Calculated properties

* (213)-oriented tetragonal YAu3 surface (space group I4/mmm): r2SCAN meta-GGA workfunction 4.2 eV
* (31-2)-oriented monoclinic ordered HfZnGe0.5Si0.5 surface (space group C2/m): r2SCAN meta-GGA workfunction 4.4 eV
* W4As (space group P4/nmm), (001) surface: r2SCAN meta-GGA workfunction 4.4 eV
* LiTa3Ru4 (space group I4/mmm), (100) surface: r2SCAN meta-GGA workfunction 4.6 eV
* (213)-oriented tetragonal LiPd2Al surface (space group I4/mmm): r2SCAN+rVV10 workfunction 4.0 eV
* (110)-oriented tetragonal FeAlN surface (space group P4/nmm): r2SCAN meta-GGA workfunction 3.4 eV
* (0001)-oriented hexagonal Hf3Nb2Si3 surface (space group P63/mcm): r2SCAN meta-GGA workfunction 3.5 eV
* (101)-oriented orthorhombic Ta2FeCoGeSb surface (space group I212121), spin-restricted: r2SCAN+rVV10 workfunction 4.2 eV
* Ta3W5Mo4 (space group C2/m), (111) surface: DFT (PBEsol) workfunction 4.4 eV
* (110)-oriented orthorhombic Zr5Ir3Au7 surface (space group Imm2): r2SCAN meta-GGA workfunction 4.4 eV
* (101)-oriented tetragonal Li2PdAl surface (space group P42/mmc): r2SCAN meta-GGA workfunction 3.0 eV
* Rh2GeSb (space group Pmc21), (110) surface: r2SCAN meta-GGA workfunction 4.8 eV
* (01-15)-oriented rhombohedral ordered W0.875Mo0.125 surface (space group R-3m): r2SCAN meta-GGA workfunction 4.3 eV
* (001)-oriented monoclinic CsPd2Rh2O8 surface (space group C2/m): r2SCAN meta-GGA workfunction 4.9 eV
* (001)-oriented tetragonal Cs5Nb14O20 surface (space group I4/mmm): DFT (PBEsol) workfunction 2.2 eV
* (10-1)-oriented monoclinic Ag2Pd7F18 surface (space group P21/c): r2SCAN+rVV10 workfunction 6.7 eV
* (0001)-oriented rhombohedral SrScZr2N4 surface (space group R-3m): r2SCAN meta-GGA workfunction 3.2 eV
* (103)-oriented tetragonal NdNi2Si2 surface (space group I4/mmm), spin-restricted: r2SCAN meta-GGA workfunction 3.9 eV
* HfPd4PtAu4 (space group Cmmm), (010) surface: r2SCAN meta-GGA workfunction 5.2 eV
* (103)-oriented tetragonal SrCrO3 surface (space group P4/mmm): r2SCAN meta-GGA workfunction 4.5 eV
* (0001)-oriented rhombohedral Li3Ni2 surface (space group R-3m): DFT (PBEsol) workfunction 2.8 eV
* (010)-oriented orthorhombic Zr5W3Re4Si6 surface (space group Amm2): r2SCAN meta-GGA workfunction 3.9 eV
* Hf9Mo4Ge (space group P63/mmc), (11-20) surface: r2SCAN meta-GGA workfunction 3.4 eV
* (0001)-oriented rhombohedral PdTi8Ge4Te8 surface (space group R-3m): r2SCAN meta-GGA workfunction 4.8 eV
* (100)-oriented tetragonal Nb5Pd4Au6 surface (space group P42/n): r2SCAN meta-GGA workfunction 4.8 eV
* (001)-oriented monoclinic Cr3Nb9S16 surface (space group C2/m): r2SCAN meta-GGA workfunction 3.5 eV
* (111)-oriented orthorhombic V3Be2Si surface (space group Cmcm): r2SCAN meta-GGA workfunction 3.9 eV
* (010)-oriented orthorhombic Sc3ZrGaSi2Te surface (space group Cmcm): r2SCAN meta-GGA workfunction 3.9 eV
* (100)-oriented orthorhombic Sc2ZrO surface (space group Cmmm): r2SCAN meta-GGA workfunction 3.5 eV
* (100)-oriented cubic Hf3Re2N surface (space group P4132): r2SCAN meta-GGA workfunction 3.7 eV
* Nb3Ir (space group P4/mmm), (221) surface: r2SCAN meta-GGA workfunction 4.3 eV
* (021)-oriented orthorhombic BaCu6Si2 surface (space group Cmcm): r2SCAN meta-GGA workfunction 3.2 eV